Computed values

AlCl₄ on Al/Ir-terminated IrAl(110) | r²SCAN+rVV10//rev-vdW-DF2 (remark: the same calculation in rev-vdW-DF2 missed its lab check) | formation energy (against Al(s), HCl(g) and H2(g)) -5.99 eV
CH₃C adsorbate on a Si/Ti-terminated (131) slab of C54-type TiSi₂ (bulk axes a < b < c) | r²SCAN+rVV10//rev-vdW-DF2 (remark: the same calculation in rev-vdW-DF2 missed its lab check) | formation energy (against CH4(g) and H2(g)) 1.49 eV
Al(EtCp)I adsorbed on Al/Ni-terminated NiAl(110) | r²SCAN+rVV10//rev-vdW-DF2 (remark: the same calculation in rev-vdW-DF2 missed its lab check; some starts fell apart, so it may be short-lived) | formation energy (against Al(s), CH4(g), HI(g) and H2(g)) 4.94 eV
F occupying the oxygen site in amorphous 3:2:1 In-Ga-Zn oxide, at an O site originally bonded to Ga at 1.88 Å, Zn at 2.15 Å, In at 2.17 Å, Ga at 2.25 Å, Fermi level at the conduction band minimum, against ½F2 and ½O2 | HSE06 (relaxed in HSE06) (remark: a learned potential made the glass; not checked against measurements; one site in one model) | formation energy (charge +1) -0.92 eV | formation energy (charge -1) -0.18 eV
SiCl3 adsorbed on Co/Si-terminated CoSi(100) | RPBE//rev-vdW-DF2 (remark: the same calculation in rev-vdW-DF2 missed its lab check) | formation energy (against HCl(g), SiH4(g) and H2(g)) -2.67 eV
O_i defect in amorphous In-Ga-Zn oxide, cation ratio In:Ga:Zn = 2:1:3, at a site where it rests at charge 0 as a peroxide ion, with O bonded to In at 2.15 Å, In at 2.27 Å, and O bonded to Zn at 1.93 Å, Zn at 2.07 Å, Fermi level at the conduction band minimum, against ½O2 | HISS (remark: a learned potential made the glass; not checked against measurements, and a related check on crystals missed; one site in one model) | formation energy (charge 0) 0.47 eV | formation energy (charge -2) -1.35 eV
AlH adsorbate on Rh(111) | rev-vdW-DF2 (remark: this method missed its lab check) | formation energy (against Al(s) and H2(g)) -1.44 eV
CN adsorbed on Mo(321) | r²SCAN+rVV10//rev-vdW-DF2 (remark: the same calculation in rev-vdW-DF2 missed its lab check) | formation energy (against CH4(g), NH3(g) and H2(g)) 0.47 eV
single N₂ molecule in an interstitial position in low-density (5.53 g/cm³) amorphous InGaZnO₄, at the edge of a void, where it stays intact as N₂ at net charge 0, neither N attached to a metal, electron chemical potential at the CBM, N₂ gas reservoir | DD-PBE0 (remark: a learned potential made the glass; not checked against measurements; without dispersion; one site in one model) | formation energy (charge 0) 0.60 eV
near-interfacial V_O in an amorphous SiO₂/InGaZnO₄ bilayer, both layers amorphous, 1.2 Å from interface 2 on the amorphous InGaZnO₄ side, bonded to 3 In atoms, EF at the valence-band top of amorphous InGaZnO₄, relative to molecular O₂ | r²SCAN (remark: one site in one model; includes a wider rearrangement of the stack; not converged with the cell's size; a lower structure may be missing; not checked against measurements) | formation energy (charge +2) 0.95 eV
AlHI adsorbed on Al-terminated Al3Ta(110) | RPBE//rev-vdW-DF2 (remark: the same calculation in rev-vdW-DF2 missed its lab check) | formation energy (against Al(s) and HI(g)) -1.30 eV
CH₂ adsorbate on NbSi₂(101̄2), Si-terminated | rev-vdW-DF2 (remark: this method missed its lab check) | formation energy (against CH4(g) and H2(g)) 0.44 eV
interstitial H near the interface of amorphous HfO2 on amorphous InGa3Zn2O8, 1.9 Å into the amorphous InGa3Zn2O8 from interface 2, bonded to 1 O at charge +1, bonded to 1 In at charge -1, Fermi level at the VBM of amorphous InGa3Zn2O8, against H2 molecules | r²SCAN (remark: one site in one model; includes a wider rearrangement of the stack; not checked against measurements) | formation energy (charge +1) -2.44 eV
BC* on γ-TiAl(110) with Al termination | rev-vdW-DF2 (remark: this method missed its lab check) | formation energy (against BH3(g), CH4(g) and H2(g)) 0.28 eV
interstitial O in amorphous Ga2O3, at a site where it rests at charge 0 as a peroxide ion, with O bonded to Ga at 1.93 Å, Ga at 1.96 Å, and O bonded to Ga at 2.03 Å, Ga at 2.12 Å, Fermi level at the conduction band minimum, against ½O2 | HISS (remark: a learned potential made the glass; not checked against measurements, and a related check on crystals missed; one site in one model) | formation energy (charge 0) 1.17 eV | formation energy (charge -2) -3.16 eV
SiICH₃ on tetragonal WSi₂(112) with Si termination | optB88-vdW//rev-vdW-DF2 (remark: the same calculation in rev-vdW-DF2 missed its lab check) | formation energy (against CH4(g), SiH4(g), HI(g) and H2(g)) -1.49 eV
RhAl(110) slab with Al/Rh termination carrying adsorbed Al(N(CH₃)₂) | optB88-vdW//rev-vdW-DF2 (remark: the same calculation in rev-vdW-DF2 missed its lab check) | formation energy (against Al(s), CH4(g), NH3(g) and H2(g)) -0.20 eV
CHNH adsorbate on a Ni/Si-terminated NiSi(010) slab (bulk axes b < a < c) | RPBE//rev-vdW-DF2 (remark: the same calculation in rev-vdW-DF2 missed its lab check) | formation energy (against CH4(g), NH3(g) and H2(g)) 1.45 eV
Mo(PF₃)₄ on tetragonal MoSi₂(112) with Si termination | RPBE//rev-vdW-DF2 (remark: the same calculation in rev-vdW-DF2 missed its lab check; the surface itself rearranges) | formation energy (against Mo(s), HF(g), PH3(g) and H2(g)) -4.85 eV
SiBrI₂ bound to the Si-terminated (210) face of TiSi (unit cell with b < c < a) | optB88-vdW//rev-vdW-DF2 (remark: the same calculation in rev-vdW-DF2 missed its lab check; some starts fell apart, so it may be short-lived) | formation energy (against HBr(g), SiH4(g), HI(g) and H2(g)) -4.45 eV
Al(acac)Cl adsorbed on Al/Sc-terminated Al3Sc(111), acac: acetylacetonate | RPBE//rev-vdW-DF2 (remark: the same calculation in rev-vdW-DF2 missed its lab check; some starts fell apart, so it may be short-lived) | formation energy (against Al(s), CH4(g), H2O(g), HCl(g) and H2(g)) 3.49 eV
F occupying the oxygen site in amorphous 2:1:1 In-Ga-Zn oxide, Fermi level at the conduction band edge, reference states ½F₂ and ½O₂, oxygen site with original nearest neighbors Zn (1.94 Å) and In (2.12, 2.14, 2.19 Å) | DD-PBE0 (remark: a learned potential made the glass; not checked against measurements; one site in one model) | formation energy (charge +1) -0.28 eV
CH₃CH₂CHC adsorbate on Ru(101̄5) | rev-vdW-DF2 (remark: this method missed its lab check) | formation energy (against CH4(g) and H2(g)) 2.17 eV
NH adsorbed on a (211) iridium surface already carrying 9.1 NH per square nanometer, slab cell with a surface area of 1.09 nm² | RPBE//rev-vdW-DF2 (remark: the same calculation in rev-vdW-DF2 missed its lab check on clean surfaces) | formation energy (against NH3(g) and H2(g)) 1.28 eV | change in adsorption energy from the clean surface (positive if weaker) 1.33 eV
Cl on O's site in amorphous In-Zn oxide (In:Zn = 1:2), at an O site originally bonded to Zn at 1.96 Å, Zn at 2.03 Å, In at 2.06 Å, In at 2.46 Å, Fermi level at the conduction band minimum, against ½Cl2 and ½O2 | HSE (remark: a learned potential made the glass; not checked against measurements; one site in one model; a lower form of another sort isn't counted) | formation energy (charge +1) 1.05 eV
Mo((CH3)3CN)2(NH2) adsorbed on Mo/N-terminated β-Mo2N(001) | rev-vdW-DF2 (remark: this method missed its lab check; the program warned about an electronic state) | formation energy (against Mo(s), CH4(g), NH3(g) and H2(g)) 2.37 eV
CF₂C(O)CHC(CF₃)(O)O adsorbate on Cu(111) | RPBE//rev-vdW-DF2 (remark: the same calculation in rev-vdW-DF2 missed its lab check) | formation energy (against H2O(g), CH4(g), HF(g) and H2(g)) 14.34 eV
one added water molecule (whole or as two hydroxyls) in amorphous In-Ga-Zn oxide (In:Ga:Zn = 4:2:3), at a site beside a void where it rests at charge 0 as two hydroxyls, with O bonded to Zn at 2.00 Å, In at 2.28 Å, In at 2.30 Å, and O bonded to Ga at 1.92 Å, In at 2.25 Å, Fermi level at the conduction band minimum, against water vapour | r²SCAN (remark: a learned potential made the glass; not checked against measurements, and a related check on crystals missed; without dispersion; one site in one model) | formation energy (charge 0) -1.74 eV
CHCC adsorbate on Al₃Ti(110), Al-terminated | r²SCAN+rVV10//rev-vdW-DF2 (remark: the same calculation in rev-vdW-DF2 missed its lab check) | formation energy (against CH4(g) and H2(g)) 4.56 eV
Cl occupying the oxygen site in amorphous 4:1:1 In-Ga-Zn oxide, mean over sites, Fermi level at the conduction band minimum, against ½Cl₂ and ½O₂ | HSE (remark: a learned potential made the glass; not checked against measurements; some sites trap no further electrons) | formation energy (charge +1) 1.72 eV
SiHCH₃ adsorbate on Co(0001) | r²SCAN+rVV10//rev-vdW-DF2 (remark: the same calculation in rev-vdW-DF2 missed its lab check) | formation energy (against CH4(g), SiH4(g) and H2(g)) -1.07 eV
N(CH₃)₂ adsorbate on RuAl(100), Al-terminated | RPBE//rev-vdW-DF2 (remark: the same calculation in rev-vdW-DF2 missed its lab check) | formation energy (against CH4(g), NH3(g) and H2(g)) 1.80 eV